Calculated properties

formula	symmetry	system	theory	d_min(Sr–Sr) [angstrom]
Ge₄K₂Rb₅SrZn₄	P1, triclinic	closely spaced dopants	DFT (r2SCAN)	4.059